rev-vdW-DF2 with spin-orbit coupling gives bilayer α-In2Se3 with oppositely polarized layers (tetrahedral sides inward) in AcBbA BcCaB registry (under 4 GPa of vertical compressive stress, atomic planes lettered upward, capitals mark anions) (remark: not checked against measurements; a layer's own planes slip at some shifts, so it may keep its form only by symmetry) a mean electrostatic potential at the upper layer's atoms minus the lower's of -14.9 mV.